DFT results

formula; system; functional; distance between the Rh and H atoms whose bond is broken in the reaction [Å]; bond order (Mayer) of the Rh–H bond broken on going from reactants to products; d(Rh–Ge) for the bond formed by the reaction [Å]; Rh–Ge Mayer BO (bond made in the reaction); d(Ge–H) for the bond formed by the reaction [Å]; Ge–H Mayer BO (bond made in the reaction)
reactant complex (RC) for the insertion reaction RhH(CO)4 + GeH2 → Rh(GeH3)(CO)4 in the gas phase; multiplicity = 1; ωB97X-D3(BJ); 1.57; 0.81; 2.80; 0.36; 3.13; 0.00